DFT results

Crystal, Space group, Case, Theory, Result
Sr₃Al₂MoO₉, P3̄m1, "N incorporated on the O sublattice (N_{O}) (next to 1 Al and 1 Mo), 11.1% N doping", r2SCAN, theoretical widest gap near the Fermi level 2.240 eV; theoretical gap between filled and empty levels 0.000 eV
Ir3Zn7, P-1, -, r2SCAN, lattice constant a 3.850 Å; lattice constant b 5.287 Å; lattice constant c 7.105 Å
FeCoTe₄, P2/m, "2D sheet, 1 layer thick", r2SCAN, density of states within about 0.2 eV of the Fermi level 0.444 states/eV per atom; largest spin moment on one atom 2.367 μB
Na5BrI4, I4/mmm, "Se substituting for I (site 2 of 2), 1 in 12", r2SCAN, substitution energy 2.4 eV